Crystal  Space group  Case  Method  Remark  Result
AmO₂  I4₁/amd  -  PBEsol+SOC  -  largest atomic spin magnetic moment 4.829 μ_B; magnitude of the largest atomic orbital magnetic moment 1.481 μ_B; relative energy (fluorite-type polymorph taken as zero) 135.9 meV per atom
HoSCl  Pmmn  P = 2 GPa  r2SCANh  -  largest atomic spin magnetic moment 3.930 μ_B
tetragonal copper nitroprusside (FeCuC₅N₆O)  -  -  HSE  -  largest atomic spin magnetic moment 0.773 μ_B
Mg₄VO₅  I4/m  uud state  r2SCAN-L  -  largest atomic spin magnetic moment 2.570 μ_B; energy relative to the ferromagnetically initialized solution -40.47 meV per V atom
CrGaF₆  P-3  -  r²SCAN  -  largest atomic spin magnetic moment 2.862 μ_B; total-energy difference E − E(ordered R-3) -0.768 meV per atom
CrPt3Se8  C2/m  -  HSE  -  largest atomic spin magnetic moment 3.090 μ_B
MnCo₂B₄  Immm  moments alternating up-down-up-down  r²SCAN  -  largest atomic spin magnetic moment 2.137 μ_B
Fe₄Ni₃  I4/mmm  -3.6% strain along [001], no Poisson relaxation  GGA-PBEsol  -  largest atomic spin magnetic moment 2.321 μ_B; E(ε) − E(0) 15.63 meV per atom; uniaxial stress σ (positive in tension) -12.64 GPa
MoAl₂SbO₈  Cmmm  -  GGA-PBEsol  not the ground state  largest atomic spin magnetic moment 0.814 μ_B
FeIn2  Fddd  -  HSE  not the ground state  largest atomic spin magnetic moment 2.976 μ_B
TaMo₃O₈  R-3  -  HSE  doubtful: the result may have an error that comes from the set-up or the analysis  largest atomic spin magnetic moment 1.591 μ_B
NdOI  P4/nmm  keeping the NdOAt lattice  rVV10+SOC  -  largest atomic spin magnetic moment 2.864 μ_B; magnitude of the largest atomic orbital magnetic moment 2.337 μ_B